the gas-phase reaction TiEt(OMe)3 → TiH(OMe)3 + C2H4 was studied in r²SCAN-D4//PBE0-D3(BJ) (remark: not checked against measurements), where its reaction enthalpy at 298 K equals 133.6 kJ/mol.
A F dopant on an O site paired with a C dopant on an O site (F_O–C_O) in c-In2O3 (lowest-energy structure taken separately for each charge) was studied in HSE06 (remark: not checked against measurements), where its lowest principal value of the elastic dipole (positive if it expands the crystal) (charge +1, Fermi level at the valence band top) equals -0.1 eV, its middle principal value of the elastic dipole (positive if it expands the crystal) (charge +1, Fermi level at the valence band top) equals 5.9 eV and its highest principal value of the elastic dipole (positive if it expands the crystal) (charge +1, Fermi level at the valence band top) equals 18.4 eV.